Simulation summary

bare C54-TiSi2(001), surface Ti atom (bonded to H and 7 Si, and to Si of the adsorbate; 0.1 Å above the adsorbate-free surface's top heavy atom) beside intact adsorbed SiH4, coverage 0.64 per nm² by RPBE ΔSCF on r²SCAN+rVV10 geometries (remark: its lab check passed, but had no case like this; the thin slab distorts; the surface is metastable, as it has a lower form; its calibration, in a metal, may not carry over) → core-level Ti 2p3/2 binding energy (from the Fermi level, calibrated to one measured line) 453.89 eV